Computed values

Within r2SCAN+rVV10 with HSE06 band edges, a B substitutional on As in cubic InAs (space group F4̄3m) (with the pure elements as reservoirs) (remark: not checked against measurements) is found to have a formation energy for E_F in the middle of the band gap of 3.56 eV and a defect charge state q (E_F at midgap) of -1 e.
Within rev-vdW-DF2 with HSE06 band edges, Au on Mo's site in 2H-MoS2 (space group P63/mmc) (with the pure elements as reservoirs) (remark: not checked against measurements) is found to have a formation energy for E_F in the middle of the band gap of 6.73 eV and a defect charge state q (E_F at midgap) of -1 e.
Within HSE06 hybrid DFT, a substitutional Ca impurity in diamond cubic Si (space group Fd3̄m) (with the pure elements as reservoirs) (remark: not converged with the cell's size; not checked against measurements) is found to have a formation energy for E_F in the middle of the band gap of 3.40 eV, a defect charge state q (E_F at midgap) of 0.00 e, a defect formation energy at the valence band maximum (q = +1) of 2.95 eV, a defect formation energy at the valence band maximum (q = 0) of 3.40 eV, a defect formation energy at the valence band maximum (q = -1) of 4.00 eV and a defect formation energy at the valence band maximum (q = -2) of 4.92 eV.
Within rev-vdW-DF2 with HSE06 band edges, a substitutional Cu impurity in cubic diamond (C) (with the pure elements as reservoirs) (remark: not converged with the cell's size; not checked against measurements) is found to have a formation energy for E_F in the middle of the band gap of 9.36 eV and a defect charge state q (E_F at midgap) of 0.00 e.
Within rev-vdW-DF2 with HSE06 band edges, a Ca substitutional on Si in 4H-SiC (space group P6₃mc) (on the 2a site with 4 C neighbours at a mean 1.88 Å, with the pure elements as reservoirs) (remark: not converged with the cell's size; not checked against measurements) is found to have a formation energy for E_F in the middle of the band gap of 5.27 eV and a defect charge state q (E_F at midgap) of -1 e.
Interstitial B in 1T-HfS2 (space group P-3m1) (with the pure elements as reservoirs) was studied in HSE06 hybrid DFT (remark: a lower state may be missing; the guest may have taken a host atom's site; not converged with the cell's size; not checked against measurements), where its formation energy for E_F in the middle of the band gap equals 1.20 eV, its defect charge state q (E_F at midgap) equals 3 e and its defect formation energy at the valence band maximum (q = +3) equals -1.55 eV.
Within r2SCAN with HSE06 band edges, a Br substitutional on O in low quartz (SiO₂) (with the pure elements as reservoirs) (remark: not converged with the cell's size; not checked against measurements) is found to have a formation energy for E_F in the middle of the band gap of 5.25 eV and a defect charge state q (E_F at midgap) of 1 e.
Interstitial K in HfO2 (space group Pca21) (with the pure elements as reservoirs) was studied in rev-vdW-DF2 with HSE06 band edges (remark: a lower state may be missing; not checked against measurements), where its formation energy for E_F in the middle of the band gap equals 5.97 eV and its defect charge state q (E_F at midgap) equals 1 e.